[HSE06] 4H-SiC (space group P63mc), S on C's site next to interstitial F, 4H polytype, charge 0, spin 1/2, on the hexagonal site of C, about Cs symmetry, nucleus: Si with 4 C at 1.88 to 1.92 Å, 5.79 Å from the atom with the most spin (remark: probably depends on the cell's size; rough, as it's sensitive to the k-mesh; the isotropic part lacks core polarization): principal ²⁹Si hyperfine value (smallest in size) = -23.0 MHz, principal ²⁹Si hyperfine value (middle in size) = -23.1 MHz, principal ²⁹Si hyperfine value (largest in size) = -24.8 MHz